At the B3LYP-D4/C-PCM level, the aqueous cleavage of the Si-Cl bond of Si(OSiH3)3-Cl (a cluster model of SiO2 with leftover Cl) by water (helped by HF) (3 further explicit waters, etchant at 1 mol/L, associative path) (remark: this method missed its lab check) shows a G(top) − G(bottom) at 25 °C for the two points that set the ωB97M-V barrier of 63.1 kJ/mol. At the r2SCAN + transition-state theory level, interstitial H<sub>2</sub> in a-InGaZnO with In:Ga:Zn = 4:1:1 (average over sites adjacent to voids) (remark: a learned potential made the glass; not checked against measurements) shows a log10 of the per-second rate, lowest barrier, for H<sub>2</sub> → metal-site H + hydroxyl at charge 0 and 100 °C of 6.3, a log10 of the per-second rate, lowest barrier, for H<sub>2</sub> → metal-site H + hydroxyl at charge 0 and 250 °C of 8.0 and a log10 of the per-second rate, lowest barrier, for H<sub>2</sub> → metal-site H + hydroxyl at charge 0 and 400 °C of 8.9. According to r2SCAN with HSE06 band edges, the P<sub>i</sub> defect in tetragonal MgF<sub>2</sub> (remark: a lower state may be missing; an unsure finite-size correction; the host's gap may be too narrow) has a (5+/3+) level relative to the valence band maximum of 2.38 eV, a (5+/3+) level's depth below the conduction band minimum of 7.09 eV, a (3+/2+) level relative to the valence band maximum of 3.65 eV, a (3+/2+) level's depth below the conduction band minimum of 5.81 eV, a (2+/1+) level relative to the valence band maximum of 4.57 eV and a (2+/1+) level's depth below the conduction band minimum of 4.89 eV. According to LAK ΔSCF on r2SCAN geometries, an O atom (neighbours In at 2.03 Å (which has 4 O), In at 2.12 Å (5 O), In at 2.25 Å (5 O), In at 2.30 Å (6 O); 1.85 Å from the defect) at an O vacancy (charge +2; the missing O was bonded to 2 In and 1 Zn; nearest metals In at 2.3 Å, In at 2.4 Å, Zn at 2.8 Å, In at 2.8 Å and In at 3.1 Å) in amorphous mixed oxide of indium, gallium and zinc in the atomic proportions 2:1:2 (remark: not checked against measurements; a learned potential made the glass; without the cell's charged background, about 0.2 eV higher per unit of positive charge) has an E<sub>B</sub>(O 1s) − ⟨E<sub>B</sub>(O 1s, defect-free film)⟩ of 0.70 eV. At the optB88-vdW//rev-vdW-DF2 level, the reaction Ta(cyclo[CCHCHCHCH])(Cp)* → Ta(Cp)* + cyclo[CCHCHCHCH]* on Si-terminated TaSi2(10-12) (remark: the same calculation in rev-vdW-DF2 missed its lab check) shows a forward activation barrier from the adsorbed reactant of 0.81 eV. According to r2SCAN ΔSCF, Al on Ga's site next to O on N's site in wurtzite GaN (P63mc) (charge +1, atom: O with 1 Al at 1.90 Å and 3 Ga at 2.06 to 2.08 Å, part of the defect) (remark: such values missed their lab check) has an O 1s XPS chemical shift vs. O on the N site (q = +1) of 0.13 eV, an O 1s BE shift due to initial-state effects, relative to the O-on-N defect at q = +1 of -0.01 eV and a core-hole screening contribution to the O 1s binding-energy shift with respect to substitutional O_N with charge +1 of 0.14 eV. According to dielectric-dependent range-separated hybrid r2SCAN, S substituting for Ga in free-standing monolayer GaS (remark: a further charge may be stable) has a favoured charge state q for E<sub>F</sub> in the middle of the gap of -1 e, a stable charge state, max. of 1 e and a lower limit of the stable charge-state range of -2 e. At the r2SCAN+rVV10 level, atomic N adsorbed on Ge(100)-(2×1), with one H on each dimer atom (θ = 0.78 nm⁻²) (remark: at best metastable, as a reacted form is lower in r2SCAN+rVV10; a bond of the surface opens) shows an adsorbate net charge from Bader analysis of -1.22 e, a VL shift upon adsorption of 0.30 eV and a magnitude of the net Hirshfeld spin moment on the adsorbate of 0.54 μB. According to PBE0-D3(BJ)//ωB97X-D3(BJ), the gas-phase dissociative ionization e⁻ + dmap → CH2NMe2 + MeCHO⁺ + 2 e⁻ (parent molecule: 1-dimethylamino-2-propoxyl radical) (remark: not checked against measurements) has a reaction threshold energy from thermochemistry at 0 K of 10.09 eV. According to r2SCAN meta-GGA, an O atom (neighbours In at 2.10 Å (which has 5 O), In at 2.13 Å (5 O), In at 2.22 Å (6 O), In at 2.31 Å (6 O)) in amorphous mixed oxide of indium, gallium and zinc in the atomic proportions 2:3:1 (defect-free, melt-quenched sample 2) (remark: not checked against measurements; a learned potential made the glass) has an initial-state O 1s core-level binding energy shift relative to the O average in the defect-free film of 0.04 eV. According to r2SCAN-D4//ωB97X-D3(BJ), the gas-phase dissociative ionization e⁻ + CH2tBu → CH3C(CH)(CH3)2 + H⁺ + 2 e⁻ (parent molecule: neopentyl radical) (remark: not checked against measurements; a ground state's spin is unsure) has a reaction threshold energy from thermochemistry at 0 K of 18.09 eV. At the harmonic transition-state theory on r2SCAN+rVV10//rev-vdW-DF2 level, the reaction Al(C2H5)F* → AlF* + C2H5* on Al/Ir-terminated IrAl(110) (remark: the same calculation in rev-vdW-DF2 missed its lab check on barriers) shows a log10 k<sub>fwd</sub> (s⁻¹) at 200 °C of 5.3, a log10 k<sub>fwd</sub> (s⁻¹) at 300 °C of 6.6, a log10 k<sub>fwd</sub> (s⁻¹) at 400 °C of 7.5 and a lg(k<sub>rev</sub>/s⁻¹) at 300 °C, site-normalised, unit coverages of 5.7. According to rev-vdW-DF2, SiClCH₃* → SiCH₃* + Cl* on Ni/Si-terminated NiSi(111) (remark: this method missed its lab check) has a forward activation barrier from the adsorbed reactant of 0.29 eV. According to HSE06 on r2SCAN geometries, a Zn atom (bonded to 4 O at 1.98 to 2.01 Å) in amorphous In-Ga-Zn oxide (In:Ga:Zn = 3:1:2) (defect-free, quenched sample 2) (remark: such values missed their lab check; a learned potential made the glass) has a ⁶⁷Zn C_Q of -16.3 MHz. At the optB88-vdW//rev-vdW-DF2 level, the carbon-depositing step CH<sub>3</sub>C* → CH<sub>3</sub>* + C* on the (0001) face of cobalt (remark: not checked against measurements) shows a reaction energy at infinite separation of the adsorbed species of 0.80 eV. According to r2SCAN ΔSCF on r2SCAN+rVV10 geometries, an S atom (bonded to 2 O) of intact adsorbed SO2 on bare Si(100), with buckled dimers (p(2×2)) (coverage 0.85 per nm²) (remark: its lab check passed, but had no case like this; less sure, as electrons probably drifted into a level that the hole pulls down) has a binding energy E<sub>b</sub> of the sulfur 2p3/2 level with respect to the vacuum level of the surface without adsorbates (calibrated to one measured line) of 169.48 eV. At the LDA on r2SCAN+rVV10 geometries level, a freestanding (110)-oriented ZrO<sub>2</sub> thin film 8 cation layers thick, cut from the ferroelectric orthorhombic Pca2_1 phase (bulk P ∥ c, 1×2 cell, adsorbate-free) (remark: not checked against measurements) shows a surface energy (mean of both faces) of 1.72 J/m^2, a ΔE vs. bulk monoclinic (P21/c) of 539.3 meV per cation, a total energy of the corresponding bulk phase relative to the bulk m-phase (P21/c) of 40.1 meV per cation and a magnitude of the vacuum-level step across the film of 0.00 eV. According to PBE0-D4//rev-vdW-DF2, solid Hf2(C6H18N4Si)2(NMe2)4 (C6H18N4Si has SMILES CN(C)[Si]([N-2])(N(C)C)N(C)C) (molecular crystal, space group P21/c, 2 formula units per primitive cell) (remark: the same calculation in rev-vdW-DF2 missed its lab check on differences between like compounds; melting and decomposition are ignored; this method overstates metal-organics' vapor pressures, on average over tenfold) has a base-10 logarithm of the vapor pressure in Pa at 25 °C of -4.2, a base-10 logarithm of the vapor pressure in Pa at 175 °C of 4.2, a base-10 logarithm of the vapor pressure in Pa at 225 °C of 5.8, a base-10 logarithm of the vapor pressure in Pa at 275 °C of 7.2 and a solid–vapour equilibrium temperature at 1 Torr of 399 K. At the RPBE level, Mn at the coincidence interface of Cu(111) with bcc Ta(110) (one solute atom per 0.78 nm², matched at 14:10 surface cells, rotated by 10.2°, Ta strained by 3.1% and -2.7%) (remark: the same calculation in r2SCAN missed its lab check; an idealized interface, with no sites tried inside the Ta; the conductor would break within itself first) shows a solute-induced change in the work of separation per solute atom in the Rice-Wang model, solute on the Ta side after fracture (negative = embrittling) of 0.27 eV. According to r2SCAN meta-GGA, an In atom (with a share of the trapped electrons; neighbours O at 2.06, 2.15 and 2.49 Å; nearest metal Zn at 2.56 Å; 1.89 Å from the defect) at an O vacancy holding one H (charge -1; as H on metal; the missing O was bonded to 1 In and 2 Zn; nearest metals Zn at 1.2 Å, In at 1.9 Å, Zn at 2.1 Å, Ga at 3.1 Å and Zn at 3.7 Å) in low-density amorphous InGaZnO<sub>4</sub> (5.53 g/cm³) (remark: such values missed their lab check, which had only other elements; a learned potential made the glass; metals trap two of the electrons, and in HSE06 such forms are almost never as stable as charge +1; includes a lasting rearrangement of the glass; the sign means little, as η is near 1) has a quadrupole coupling constant C_Q of ¹¹⁵In of -503 MHz and an asymmetry η<sub>Q</sub> of the quadrupole coupling tensor of 0.99. According to RPBE, H adatom on clean Cu(110) (θ = 0.93 nm⁻²) (remark: the same calculation in r2SCAN+rVV10 missed its lab check) has an adsorption energy, defined as E(adsorbate/surface) − E(surface) − E(free adsorbate) of -2.35 eV and an adsorption energy referenced to half a gas-phase H<sub>2</sub> molecule of -0.06 eV. According to r2SCAN+rVV10, the reaction SiH4(g) → SiH3* + H* (dissociative adsorption; SiH3 goes to the Si atom and H to the C atom) at an atom of a step's edge and the lower terrace's nearest (bare Si and bare C) on 4H-SiC(000-1) with bilayer-height steps and H termination away from the reaction site (surface cell area 2.62 nm²) has a ZPE(adsorbed state before reaction) − ZPE(separated reactants) of 0.02 eV and a change in the product's energy relative to the separated reactants on including ZPE of 0.16 eV. At the r2SCAN+SOC level, C14 Laves phase Na2Ba (P63/mmc) (r2SCAN structure) (remark: a lower, magnetic state may exist) shows a Fermi velocity averaged over the Fermi surface of 3.73 ×10⁵ m/s. At the B3LYP-D4/C-PCM level, the third intermediate in the aqueous oxidation of the Ge-Si bond of Ge(SiH3)(OH)2-SiH3 (a cluster model of SiGe) by H2O2 with HF (3 further explicit waters, etchant at 1 mol/L, its parts already together, multistep oxidation; at this point: with the bond broken and nothing in its place) shows a Ge–Si distance to the leaving group of 3.200 Å.